Calculated properties

rhombohedral BaPdLiGa (R3m, no. 160)
functional: r2SCAN meta-GGA
calculated density: 5.408 g/cc
average distance from each atom to its closest neighbor: 2.732 Å
lattice parameter a: 4.484 Å
length of lattice vector c: 16.95 Å
average distance from the Li site to its 6 nearest neighbors: 2.671 Å

trigonal BaLuP2O8 (P-3m1, no. 164), ε_biax = +2% in the (0001) plane, all other strains zero
functional: optB86b-vdW
calculated VBM–CBM gap: 0.0 eV

tetragonal Hf4O4TeS3 (I4mm, no. 107)
functional: SevenNet-0+D3(BJ) (machine-learned potential)
lowest zone-center optical phonon frequency (negative if imaginary): 74.69 1/cm

orthorhombic Co5Ni (Cmmm, no. 65), ε = +1.6% along [100], all other strain components zero
functional: r2SCAN+rVV10
magnetic moment: 1.7 Bohr magnetons per atom

trigonal InGa2TeSe2 (P3m1, no. 156), ε_biax = +2% in the (0001) plane, all other strains zero
functional: HSE06+D3
calculated E_g^dir: 0.687 eV
E(ε) − E(0): 6.309 meV per atom
average of the two in-plane principal stresses (tension taken as positive): 1.836 GPa

ZnMg4Se2Te3 (C2/m)
functional: r2SCAN meta-GGA
average distance from the Mg site to its 6 nearest neighbors: 2.901 Å

tetragonal HfTe3 (P4/nmm, no. 129)
functional: r2SCAN meta-GGA
calculated density: 8.057 g/cc
average distance from each atom to its closest neighbor: 2.944 Å
lattice parameter a: 4.092 Å
length of lattice vector c: 13.82 Å
average distance from the Hf site to its 6 nearest neighbors: 2.953 Å

monoclinic C4N4O4Si (P2_1/c, no. 14)
functional: r2SCAN meta-GGA
calculated E_g^dir: 6.332 eV